Within r2SCAN, AuIrLaSn₂ (P4/nmm) is found to have an avg. Bader charge (La) of 1.63 e, an avg. Bader charge (Ir) of -1.54 e, an avg. Bader charge (Au) of -0.87 e and an avg. Bader charge (Sn) of 0.39 e.
La₃Pd₅ (Cmcm) was studied in r2SCAN, where its avg. Bader charge (La) equals 1.47 e and its avg. Bader charge (Pd) equals -0.88 e.
Within r2SCAN, Ag₂As₃ (C2/m) is found to have an avg. Bader charge (Ag) of 0.12 e and an avg. Bader charge (As) of -0.08 e.
Within r2SCAN+U, CsF₄NbNiO₂ (C2) is found to have an avg. Bader charge (Cs) of 0.94 e, an avg. Bader charge (Ni) of 1.50 e, an avg. Bader charge (Nb) of 2.93 e, an avg. Bader charge (O) of -1.14 e and an avg. Bader charge (F) of -0.77 e.
Within r2SCAN+rVV10, K2GaAsI6 (R3) is found to have an avg. Bader charge (K) of 0.86 e, an avg. Bader charge (Ga) of 0.60 e, an avg. Bader charge (As) of 0.58 e and an avg. Bader charge (I) of -0.49 e.
CaFeO₇P₂ (P2₁/c) was studied in r2SCAN+U, where its avg. Bader charge (Ca) equals 1.66 e, its avg. Bader charge (Fe) equals 1.57 e, its avg. Bader charge (P) equals 3.88 e and its avg. Bader charge (O) equals -1.57 e.
Within r2SCAN, Al₄Au₃Pu₂Si₂ (Cmmm) is found to have an avg. Bader charge (Pu) of 1.42 e, an avg. Bader charge (Au) of -3.04 e, an avg. Bader charge (Al) of 1.83 e and an avg. Bader charge (Si) of -0.51 e.
NSc₂SnTi (P4/mmm) was studied in r2SCAN, where its avg. Bader charge (Sc) equals 1.47 e, its avg. Bader charge (Ti) equals 1.12 e, its avg. Bader charge (Sn) equals -2.02 e and its avg. Bader charge (N) equals -2.04 e.
AsBCrO (Pmc2₁) was studied in r2SCAN, where its avg. Bader charge (Cr) equals 0.72 e, its avg. Bader charge (B) equals 1.33 e, its avg. Bader charge (As) equals -0.46 e and its avg. Bader charge (O) equals -1.60 e.
AuBaO₂ (P6₃/mmc) was studied in r2SCAN, where its avg. Bader charge (Ba) equals 1.62 e, its avg. Bader charge (Au) equals 0.49 e and its avg. Bader charge (O) equals -1.06 e.
Within r2SCAN, As₇Nd₂Ni₁₂ (P-6) is found to have an avg. Bader charge (Nd) of 1.55 e, an avg. Bader charge (Ni) of 0.04 e and an avg. Bader charge (As) of -0.51 e.
Within r2SCAN, In₂NbTi₅ (I4/mmm) is found to have an avg. Bader charge (Ti) of 0.67 e, an avg. Bader charge (Nb) of -1.23 e and an avg. Bader charge (In) of -1.07 e.
Within r2SCAN+U, FeNi₂O₄ (Fd-3m) is found to have an avg. Bader charge (Ni) of 1.40 e, an avg. Bader charge (Fe) of 1.79 e and an avg. Bader charge (O) of -1.14 e.
Within r2SCAN, LaMg₆Sc (P4/mmm) is found to have an avg. Bader charge (La) of 0.68 e, an avg. Bader charge (Sc) of 0.61 e and an avg. Bader charge (Mg) of -0.21 e.
AsS (P2₁2₁2₁) was studied in r2SCAN+rVV10, where its avg. Bader charge (As) equals 0.60 e and its avg. Bader charge (S) equals -0.60 e.
AlCl₆In₃ (Cmc2₁) was studied in r2SCAN+rVV10, where its avg. Bader charge (In) equals 0.79 e, its avg. Bader charge (Al) equals 2.46 e and its avg. Bader charge (Cl) equals -0.81 e.
Au₂Cu₂Zn₇ (C2/m) was studied in r2SCAN, where its avg. Bader charge (Cu) equals -0.19 e, its avg. Bader charge (Au) equals -0.77 e and its avg. Bader charge (Zn) equals 0.28 e.
Within r2SCAN, Ge₆HfMn₆ (P6/mmm) is found to have an avg. Bader charge (Hf) of 1.61 e, an avg. Bader charge (Mn) of 0.26 e and an avg. Bader charge (Ge) of -0.53 e.
Within r2SCAN+rVV10, Cs₂P₂Se₆ (Immm) is found to have an avg. Bader charge (Cs) of 0.80 e, an avg. Bader charge (P) of 0.53 e and an avg. Bader charge (Se) of -0.44 e.
LaYRh4Si4 (P4/mmm) was studied in r2SCAN, where its avg. Bader charge (La) equals 1.55 e, its avg. Bader charge (Y) equals 1.78 e, its avg. Bader charge (Rh) equals -1.03 e and its avg. Bader charge (Si) equals 0.20 e.
Within r2SCAN, Sr2YRuO6 (P21/c) is found to have an avg. Bader charge (Sr) of 1.62 e, an avg. Bader charge (Y) of 2.19 e, an avg. Bader charge (Ru) of 2.15 e and an avg. Bader charge (O) of -1.26 e.
GePdTb (Imm2) was studied in r2SCAN, where its avg. Bader charge (Tb) equals 1.62 e, its avg. Bader charge (Pd) equals -0.98 e and its avg. Bader charge (Ge) equals -0.64 e.
Within r2SCAN+rVV10, LuRbSe₃Zn (Cmcm) is found to have an avg. Bader charge (Rb) of 0.82 e, an avg. Bader charge (Lu) of 1.92 e, an avg. Bader charge (Zn) of 0.72 e and an avg. Bader charge (Se) of -1.16 e.
Rb₂Se₃Te₂ (C2/m) was studied in r2SCAN+rVV10, where its avg. Bader charge (Rb) equals 0.82 e, its avg. Bader charge (Te) equals 0.21 e and its avg. Bader charge (Se) equals -0.68 e.